| crystal | symmetry | system | theory | result | experiment |
|---|---|---|---|---|---|
| Pb3S2Se | P-3m1 | As incorporated on the Se sublattice, 1 out of 4 | DFT-LDA | calculated occupied-unoccupied gap 0.000 eV | - |
| InScO3 (11-20) surface | R3c | film 10.9 angstroms in thickness | HSE06 hybrid DFT | calculated lowest direct bandgap 3.326 eV | - |
| HfZrO4 (110) surface | I41/a | film 3.6 angstroms in thickness | HSE03 | ionization potential 6.95 eV | - |
| δ′-Ti2N | I41/amd | (001) surface, 11.1 Å film | BLYP | WF 3.21 eV | - |
| Mn2CoNiP2 (100) surface | Pmn21 | film 6.8 angstroms in thickness | DFT (PBEsol) | mean nearest-neighbour distance 2.224 angstrom; height difference between the highest and lowest nuclei in the film 5.307 angstrom; closest atom–atom distance 2.140 angstrom | - |
| Sc3Al2N5 (010) surface | Immm | film 8.8 angstroms in thickness | DFT (PBEsol) | mean nearest-neighbour distance 2.103 angstrom; height difference between the highest and lowest nuclei in the film 6.653 angstrom; closest atom–atom distance 2.033 angstrom | - |
| fcc Ag | - | neutral interstitial Ag, 27-atom supercell | DFT (PBEsol) | maximum host-atom displacement 0.395 angstrom | - |
| Au3Zn (111) surface | Pm-3m | film 11.6 angstroms in thickness | SevenNet-l3i5 (machine-learned potential) | surface energy 0.63 J m-2 | - |
| baddeleyite-type NbNO | P21/c | Cl incorporated on the O sublattice, 1 out of 8 | DFT (PBEsol) | energy of substitution 4.45 eV | - |
| BaSrTi2O6 | P4/mmm | neutral vacant O site (site 1 of 3), 30-atom supercell | DFT (PBE) | average outward displacement of the defect's nearest neighbors 0.159 angstrom; maximum host-atom displacement 0.162 angstrom | - |
| wurtzite MgO | - | - | DFT (PBE) | low-frequency dielectric constant 6.1 | MgO (cubic, Fm-3m): static permittivity = 9.65 (298 K) |
| CuAl2-type Ta2Ni (101) surface | I4/mcm | film 5.8 angstroms in thickness | DFT (PBE) | surface energy 2.74 J m-2 | - |